Calculated properties

SiO2(101) (α-cristobalite, 4.9 single silanols/nm²), band of the Si-O stretch of OH bonded to Si (mixed with the motion of the slab's own bonds; bend of OH bonded to Si; the higher in wavenumber of 2 such; 8 modes per cell) at the reacting site before the step O-MoOCl3* + H → O-MoOCl2* + HCl (earlier: MoOCl4 binds at O-H and loses Cl as HCl), A_cell = 1.6 nm² by PBEsol (remark: not checked against measurements; rough, from few k-points) -> infrared intensity (per cell, summed over both in-plane directions) 690 km/mol